DFT results

monoclinic hafnium dioxide (P2₁/c, No. 14), Li substitutional on Hf (Li_Hf), charge -2, spin 1/2, about C1 symmetry / DFT-HSE06 (remark: this charge is never the stable one) / total spin population on the Hf atoms: -0.03 electrons / total spin population on the Li atoms: 0.00 electrons / total spin population on the O atoms: 1.03 electrons